Computed values

Q: What does r²SCAN give for LaPd2Si2 (I4/mmm)?
A: The highest vibration at Γ, without the longitudinal shift is 359 cm⁻¹, the lowest optical vibration is 97 cm⁻¹ and the frequency of La in step with its own copies is 112 cm⁻¹.